DFT results

We ran GGA-PBE on a neutral Pt vacancy in PtPdGe2 (space group Pmn21) (32-atom cell) and found that its electronic density of states near the Fermi level (within about 0.4 eV) is 0.304 states/eV per atom. When NbTaAsP (space group Pmm2) is calculated with r2SCAN+rVV10, the electronic density of states near the Fermi level (within about 0.4 eV) is 0.189 states/eV per atom. We ran GGA-PBE on face-centered cubic In and found that its electronic density of states near the Fermi level (within about 0.4 eV) is 0.420 states/eV per atom. When a neutral W-on-Ta antisite in WTaS2Se2 (space group P3m1) (24-atom cell) is calculated with optB88-vdW, the electronic density of states near the Fermi level (within about 0.4 eV) is 0.289 states/eV per atom. We ran GGA-PBEsol on O<sub>N</sub> (site 2 of 5) in W<sub>4</sub>Ta<sub>2</sub>CN<sub>5</sub> (space group Cm) (10% O-doped) and found that its electronic density of states near the Fermi level (within about 0.4 eV) is 0.401 states/eV per atom. When Zn substituting for Cu in TiCuAl3 (space group P3m1) (1 in 6) is calculated with GGA-PBEsol, the electronic density of states near the Fermi level (within about 0.4 eV) is 0.561 states/eV per atom. We ran r²SCAN on RuHfB (space group P-62m) (remark: doubtful: the average over energy may be far from the value at the Fermi level itself, and can even change the other way) and found that its electronic density of states near the Fermi level (within about 0.4 eV) is 0.209 states/eV per atom. When neutral V<sub>Ag</sub> in InAgLi<sub>2</sub> (space group F-43m) (periodic cell with 32 atoms) is calculated with BLYP, the electronic density of states near the Fermi level (within about 0.4 eV) is 0.342 states/eV per atom. When In substituting for Ag in AgCuAl2 (space group Pmm2) (12.5% In) is calculated with GGA-PBEsol, the electronic density of states near the Fermi level (within about 0.4 eV) is 0.297 states/eV per atom. We ran GGA-PBE on ZnCdPdTi (space group Pmm2) and found that its electronic density of states near the Fermi level (within about 0.4 eV) is 0.756 states/eV per atom. We ran r²SCAN on Ni<sub>3</sub>Co<sub>3</sub>P<sub>4</sub> (space group Pmm2) (remark: doubtful) and found that its electronic density of states near the Fermi level (within about 0.4 eV) is 0.399 states/eV per atom. When Hf substituting for Sc in C15 ScAl2 (space group Fd-3m) (6.25% Hf) is calculated with r2SCAN+D3(BJ) (remark: doubtful), the electronic density of states near the Fermi level (within about 0.4 eV) is 0.479 states/eV per atom. We ran RPBE+D3 on Si<sub>Al</sub> (next to 4 Ag and 8 Al) in Al<sub>3</sub>Ag (space group P4/mmm) (16.7% Si-doped, under -1% (001) epitaxial strain) and found that its electronic density of states near the Fermi level (within about 0.4 eV) is 0.355 states/eV per atom. We ran GGA-PBE on Ti<sub>3</sub>Ga<sub>2</sub>Be (space group P-3m1) and found that its electronic density of states near the Fermi level (within about 0.4 eV) is 0.941 states/eV per atom. We ran GGA-PBE on a neutral B interstitial in TaSi2 (space group Fddd) (36-atom cell) and found that its electronic density of states near the Fermi level (within about 0.4 eV) is 0.325 states/eV per atom. We ran r²SCAN on neutral Y<sub>i</sub> in hcp Y (periodic cell with 36 atoms) and found that its electronic density of states near the Fermi level (within about 0.4 eV) is 1.490 states/eV per atom. We ran optB88-vdW on Ga<sub>Sn</sub> in SnNbS<sub>4</sub> (space group P-3m1) (site fraction 1/4) and found that its electronic density of states near the Fermi level (within about 0.4 eV) is 0.468 states/eV per atom. When NiAs-type ZrTe (space group P63/mmc) is calculated with GGA-PBEsol, the electronic density of states near the Fermi level (within about 0.4 eV) is 0.461 states/eV per atom. When a neutral Ge vacancy (next to 3 Si and 1 Sn) in SnSiGe2 (space group R3m) (28-atom cell) is calculated with revPBE, the electronic density of states near the Fermi level (within about 0.4 eV) is 0.234 states/eV per atom. When neutral V<sub>Fe</sub> in Co<sub>4</sub>Fe (space group I4/mmm) (periodic cell with 25 atoms) is calculated with GGA-PBE, the electronic density of states near the Fermi level (within about 0.4 eV) is 1.119 states/eV per atom, the spin polarisation near the Fermi level is -64.53 %, the total magnetic moment per cell is 43.28 μ_B and the maximum local spin moment is 2.670 μ_B. When D03 LaMg<sub>3</sub> is calculated with r²SCAN, the electronic density of states near the Fermi level (within about 0.4 eV) is 0.437 states/eV per atom, the polycrystalline shear modulus in the Voigt-Reuss-Hill approximation is 28.74 GPa, the isotropic Young's modulus in the Voigt–Reuss–Hill (VRH) scheme is 69.14 GPa, the stiffness matrix element C11 is 63.78 GPa, the stiffness matrix element C12 is 26.34 GPa and the stiffness matrix element C44 is 38.30 GPa. We ran DFT-LDA on neutral Cd<sub>i</sub> in Cd<sub>3</sub>Sc (space group P6<sub>3</sub>/mmc) (periodic cell with 24 atoms) and found that its electronic density of states near the Fermi level (within about 0.4 eV) is 0.532 states/eV per atom. We ran rSCAN on C15 Zn<sub>2</sub>Hf and found that its electronic density of states near the Fermi level (within about 0.4 eV) is 0.876 states/eV per atom. We ran r²SCAN on Si substituting for Sb (next to 3 B and 1 Ga) in GaBSb2 (space group R3m) (1 in 14) and found that its electronic density of states near the Fermi level (within about 0.4 eV) is 0.098 states/eV per atom. We ran optB88-vdW on Ta<sub>2</sub>C (space group Fd-3m) and found that its electronic density of states near the Fermi level (within about 0.4 eV) is 0.673 states/eV per atom. We ran PBE+D3(BJ) on ZrTe<sub>2</sub> (space group P-3m1) (at a (0001) biaxial strain of +1%) and found that its electronic density of states near the Fermi level (within about 0.4 eV) is 0.342 states/eV per atom. When neutral V<sub>N</sub> (next to 4 Hf and 2 Zr) in ZrHfN<sub>2</sub> (space group P4/mmm) (-0.8% biaxial strain in the (001) plane, 32-atom supercell) is calculated with SCAN, the electronic density of states near the Fermi level (within about 0.4 eV) is 0.319 states/eV per atom. When B<sub>2</sub>NAs (space group Pm) is calculated with GGA-PBEsol, the electronic density of states near the Fermi level (within about 0.4 eV) is 0.138 states/eV per atom. We ran GGA-PBEsol on In<sub>Ag</sub> in Ag<sub>2</sub>Au (space group P-3m1) (25% In-doped) and found that its electronic density of states near the Fermi level (within about 0.4 eV) is 0.291 states/eV per atom. When S<sub>Sb</sub> in AlInNSb (space group R3m) (site fraction 1/7) is calculated with TPSS, the electronic density of states near the Fermi level (within about 0.4 eV) is 0.196 states/eV per atom. When rutile RuO<sub>2</sub> is calculated with r²SCAN, the electronic density of states near the Fermi level (within about 0.4 eV) is 0.565 states/eV per atom. When Zr<sub>Hf</sub> in Ti<sub>3</sub>Hf<sub>2</sub>CN<sub>4</sub> (space group R-3m) (25% Zr-doped) is calculated with LDA (VWN), the electronic density of states near the Fermi level (within about 0.4 eV) is 0.375 states/eV per atom.